{"compound": "initially adsorbate-free p(2×2) buckled-dimer Si0.5Ge0.5(100), bearing 3.3 adsorbed Cl atoms per nm²", "system": "removal of one surface atom as SiCl(g), surface area of 1.23 nm² per cell", "method": "RPBE//r2SCAN+rVV10", "remark": "not checked against measurements; an upper bound; one random arrangement of the alloy", "E_rem, lowest value among the sites found, any ligands sourced from the surface [eV]": 3.88}
{"compound": "Ge(100)-(2×1), with one Cl on each dimer atom, after adsorbing 6.3 O per nm²", "system": "removal of one surface atom as GeCl(g), 1.28 nm² cell", "method": "HSE06//r2SCAN+rVV10", "remark": "not checked against measurements; a rebuilt layer, which a real surface needn't reach; an upper bound", "E_rem, lowest value among the sites found, any ligands sourced from the surface [eV]": 3.04}
{"compound": "initially bare hexagonal La2O3(0001), after adsorbing 7.5 HF per nm²", "system": "removal of one surface atom as H2O(g), 1.20 nm² cell", "method": "RPBE//r2SCAN+rVV10", "remark": "not checked against measurements; a rebuilt layer, which a real surface needn't reach; an upper bound", "E_rem, lowest value among the sites found, any ligands sourced from the surface [eV]": 1.85}
{"compound": "initially clean TiN(100) after adsorption of 1.4 I atoms per nm²", "system": "removal of one surface atom as TiI(g), surface area of 0.71 nm² per cell", "method": "r2SCAN+rVV10", "remark": "not checked against measurements; an upper bound", "E_rem, lowest value among the sites found, any ligands sourced from the surface [eV]": 8.00}
{"compound": "formerly bare c-TaN(100) after exchanging 2.6 N per nm² for O at 2 O per N", "system": "removal of one surface atom as NO(g), surface area of 0.77 nm² per cell", "method": "RPBE//r2SCAN+rVV10", "remark": "not checked against measurements; a rebuilt layer, which a real surface needn't reach; an upper bound; r2SCAN+rVV10's magnetism here may be an artefact; the starting surface has a lower form", "E_rem, lowest value among the sites found, any ligands sourced from the surface [eV]": 6.70}
{"compound": "palladium (111) surface, bare before adsorption, with 15.3 × 10¹⁴ F atoms/cm² adsorbed", "system": "removal of one surface atom as Pd(g), surface area of 0.79 nm² per cell", "method": "RPBE//r2SCAN+rVV10", "remark": "not checked against measurements; a rebuilt layer, which a real surface needn't reach; an upper bound; its electronic state is in doubt; r2SCAN+rVV10's magnetism here may be an artefact", "E_rem, lowest value among the sites found, any ligands sourced from the surface [eV]": 3.01}
{"compound": "initially bare Si(111), with adatoms and rest atoms (2×2), after adsorbing 5.2 Cl per nm²", "system": "removal of one surface atom as SiCl(g), 1.53 nm² cell", "method": "RPBE//r2SCAN+rVV10", "remark": "not checked against measurements; a rebuilt layer, which a real surface needn't reach; an upper bound", "E_rem, lowest value among the sites found, any ligands sourced from the surface [eV]": 3.17}
{"compound": "Br-substituted hydroxylated MgO(111) (13.1 bridging OH/nm² before substitution, 13.1 OH/nm² replaced)", "system": "removal of one surface atom as MgBr2(g), surface area of 0.92 nm² per cell", "method": "RPBE//r2SCAN+rVV10", "remark": "not checked against measurements; a rebuilt layer, which a real surface needn't reach; an upper bound", "E_rem, lowest value among the sites found, any ligands sourced from the surface [eV]": 1.24}
{"compound": "tetragonal SrTiO3(001) in a reconstructed, hydroxylated SrO-terminated form with OH shared between two Sr and lattice OH, after F substitution of 1.7 OH nm⁻²", "system": "removal of one surface atom as SrF2(g), surface area of 1.21 nm² per cell", "method": "HSE06//r2SCAN+rVV10", "remark": "not checked against measurements; an upper bound", "E_rem, lowest value among the sites found, any ligands sourced from the surface [eV]": 4.04}
{"compound": "gold (100) surface, bare before adsorption, with 17.8 × 10¹⁴ S atoms/cm² adsorbed", "system": "removal of one surface atom as Au(g), surface area of 1.34 nm² per cell", "method": "rev-vdW-DF2//r2SCAN+rVV10", "remark": "not checked against measurements; a rebuilt layer, which a real surface needn't reach; an upper bound", "E_rem, lowest value among the sites found, any ligands sourced from the surface [eV]": 3.65}
{"compound": "H-capped 4H-SiC(000-1) with 9.2 H per nm² swapped for F (one H on every top C before exchange)", "system": "removal of one surface atom as CF4(g), surface area of 0.98 nm² per cell", "method": "RPBE//r2SCAN+rVV10", "remark": "not checked against measurements; a rebuilt layer, which a real surface needn't reach; an upper bound; on the hexagonally stacked one of this polytype's two terraces; this coverage is unstable against its neighbours, or a lower structure was missed", "E_rem, lowest value among the sites found, any ligands sourced from the surface [eV]": 12.00}
{"compound": "originally pristine wurtzite-type ZnO(10-10) surface carrying 6.0 H adatoms per nm²", "system": "removal of one surface atom as H2O(g), surface area of 1.34 nm² per cell", "method": "r2SCAN+rVV10", "remark": "not checked against measurements; an upper bound", "E_rem, lowest value among the sites found, any ligands sourced from the surface [eV]": 1.72}
{"compound": "F-bearing a-Al2O3 in a rearranged geometry after 1:2 exchange of O for F at 5.4 O sites/nm²", "system": "removal of one surface atom as AlF3(g), surface area of 1.11 nm² per cell", "method": "HSE06//r2SCAN+rVV10", "remark": "not checked against measurements; a rebuilt layer, which a real surface needn't reach; an upper bound; one patch of a glass that a learned potential made", "E_rem, lowest value among the sites found, any ligands sourced from the surface [eV]": 3.25}
{"compound": "niobium (110) surface, bare before adsorption, with 4.3 × 10¹⁴ F atoms/cm² adsorbed", "system": "removal of one surface atom as NbF3(g), surface area of 0.92 nm² per cell", "method": "rev-vdW-DF2//r2SCAN+rVV10", "remark": "not checked against measurements; an upper bound", "E_rem, lowest value among the sites found, any ligands sourced from the surface [eV]": 7.06}
{"compound": "rhodium (111) surface, bare before adsorption, with 16.1 × 10¹⁴ O atoms/cm² adsorbed", "system": "removal of one surface atom as Rh(g), surface area of 0.75 nm² per cell", "method": "r2SCAN+rVV10", "remark": "not checked against measurements; an upper bound; its electronic state is in doubt; r2SCAN+rVV10's magnetism here may be an artefact", "E_rem, lowest value among the sites found, any ligands sourced from the surface [eV]": 7.33}
{"compound": "GaN(0001) with 75% of the surface Ga atoms terminated by OH and 25% by H2O, after adsorption of 5.7 HCl/nm²", "system": "removal of one surface atom as GaCl3(g), surface area of 1.05 nm² per cell", "method": "HSE06//r2SCAN+rVV10", "remark": "not checked against measurements; a rebuilt layer, which a real surface needn't reach; an upper bound; the polar slab has an unscreened field; the starting surface has a lower form", "E_rem, lowest value among the sites found, any ligands sourced from the surface [eV]": 2.77}
{"compound": "initially clean InP(110) after adsorption of 2.0 O atoms per nm²", "system": "removal of one surface atom as InO(g), surface area of 1.47 nm² per cell", "method": "r2SCAN+rVV10", "remark": "not checked against measurements; a rebuilt layer, which a real surface needn't reach; an upper bound", "E_rem, lowest value among the sites found, any ligands sourced from the surface [eV]": 7.66}
{"compound": "initially clean GaAs(110) after adsorption of 0.7 O atoms per nm²", "system": "removal of one surface atom as AsO(g), surface area of 1.35 nm² per cell", "method": "HSE06//r2SCAN+rVV10", "remark": "not checked against measurements; a rebuilt layer, which a real surface needn't reach; an upper bound", "E_rem, lowest value among the sites found, any ligands sourced from the surface [eV]": 4.38}
{"compound": "Ir(111), with a quarter layer of O in fcc hollows (2×2), after adsorbing 11.8 F per nm²", "system": "removal of one surface atom as IrF4(g), 1.02 nm² cell", "method": "r2SCAN+rVV10", "remark": "not checked against measurements; a rebuilt layer, which a real surface needn't reach; an upper bound; r2SCAN+rVV10's magnetism here may be an artefact", "E_rem, lowest value among the sites found, any ligands sourced from the surface [eV]": 2.15}
{"compound": "diamond(100)-(2×1), with one H on each dimer atom, after replacing 7.9 H per nm² by F", "system": "removal of one surface atom as CF(g), surface area of 1.01 nm² per cell", "method": "RPBE//r2SCAN+rVV10", "remark": "not checked against measurements; an upper bound", "E_rem, lowest value among the sites found, any ligands sourced from the surface [eV]": 8.25}
{"compound": "initially clean In0.5Ga0.5As(110) after adsorption of 8.2 Cl atoms per nm²", "system": "removal of one surface atom as InCl3(g), surface area of 1.46 nm² per cell", "method": "HSE06//r2SCAN+rVV10", "remark": "not checked against measurements; a rebuilt layer, which a real surface needn't reach; an upper bound; the alloy is an ordered stand-in", "E_rem, lowest value among the sites found, any ligands sourced from the surface [eV]": 1.59}
{"compound": "AlN(0001), with OH on three in four of the top Al atoms and H2O on the rest, after adsorbing 6.0 HF per nm²", "system": "removal of one surface atom as AlF3(g), 1.00 nm² cell", "method": "r2SCAN+rVV10", "remark": "not checked against measurements; a rebuilt layer, which a real surface needn't reach; an upper bound; the polar slab has an unscreened field; the starting surface has a lower form", "E_rem, lowest value among the sites found, any ligands sourced from the surface [eV]": 4.61}
{"compound": "initially clean monoclinic ZrO2(-111) with 3.0 HCl per nm² adsorbed", "system": "removal of one surface atom as H2O(g), surface area of 1.33 nm² per cell", "method": "HSE06//r2SCAN+rVV10", "remark": "not checked against measurements; a rebuilt layer, which a real surface needn't reach; an upper bound", "E_rem, lowest value among the sites found, any ligands sourced from the surface [eV]": 1.05}
{"compound": "initially bare rutile GeO2(110), after adsorbing 3.7 HBr per nm²", "system": "removal of one surface atom as H2O(g), 1.07 nm² cell", "method": "r2SCAN+rVV10", "remark": "not checked against measurements; an upper bound; sensitive to the slab's thickness", "E_rem, lowest value among the sites found, any ligands sourced from the surface [eV]": 3.47}